DFT results

LDA run on magnesium lanthanum tin oxide MgLa₂SnO₆ (R3̄) (remark: doubtful) finished: hole mass (harmonic mean over directions) = 1.658 m_e
MVS run on BiCdO₂F (P2₁/m) finished: hole mass (harmonic mean over directions) = 1.559 m_e
r2SCAN+D4 run on CsRb3P2Br10 (Pmm2) finished: hole mass (harmonic mean over directions) = 1.734 m_e
r²SCAN run on Ga4Se3S (P63mc), -2.4% uniaxial strain along [1-100] finished: hole mass (harmonic mean over directions) = 0.371 m_e
r²SCAN run on InCuSi₂O₆ (R3) (remark: doubtful) finished: hole mass (harmonic mean over directions) = 4.495 m_e
HSE run on IrSbP (P2₁/c), -0.8% biaxial strain parallel to (001) (remark: doubtful) finished: hole mass (harmonic mean over directions) = 0.350 m_e
GGA-PBEsol run on Al5GaP5As (Pmm2), +4.5% shear strain between [001] and [010] finished: hole mass (harmonic mean over directions) = 0.315 m_e, energy relative to the unstrained cell = 7.699 meV/atom, shear stress = 2.637 GPa
rVV10 run on C₄H₄O₂ (P2₁), under 1 GPa (remark: doubtful: two programs disagree under rVV10) finished: hole mass (harmonic mean over directions) = 3.013 m_e
LDA run on CaZnAsI (R-3m), +3.6% shear strain between [1-100] and [0001] finished: hole mass (harmonic mean over directions) = 0.278 m_e, energy relative to the unstrained cell = 0.837 meV/atom, shear stress = 0.244 GPa
TASK run on BiPTe₂S₄ (P1), under 2 GPa (remark: doubtful: the cells may differ in a second way, such as a distortion that only some of them made, so their differences needn't come from the stated change) finished: hole mass (harmonic mean over directions) = 0.488 m_e
TASK run on ordered Cd₀.₅Hg₀.₅S₀.₇₅Se₀.₂₅ (Pm) (remark: doubtful) finished: hole mass (harmonic mean over directions) = 0.295 m_e
GGA-PBEsol run on Ga4AlP2As3 (Imm2) finished: hole mass (harmonic mean over directions) = 0.168 m_e, shear modulus (Hill average) = 45.67 GPa, Young's modulus (Hill average) = 114.1 GPa, Poisson's ratio (Hill average) = 0.249, Vickers hardness (empirical estimate) = 6.897 GPa
GGA-PBEsol run on gallium aluminum arsenide GaAl₂As₃ (P3m1), +3.6% biaxial strain in (0001), no Poisson relaxation finished: hole mass (harmonic mean over directions) = 0.127 m_e, mean in-plane stress, positive in tension = 5.415 GPa
LDA run on C₂H₈IN (C2/m) finished: hole mass (harmonic mean over directions) = 1.626 m_e
GGA-PBEsol run on Hf3ZrO8 (R-3m) finished: hole mass (harmonic mean over directions) = 0.707 m_e
rev-vdW-DF2 run on arsenious sulfide (As₂S₃) (P1̄), +2% biaxial strain parallel to (001) finished: hole mass (harmonic mean over directions) = 1.271 m_e, energy relative to the unstrained cell = 2.790 meV/atom, mean in-plane stress, positive in tension = 0.940 GPa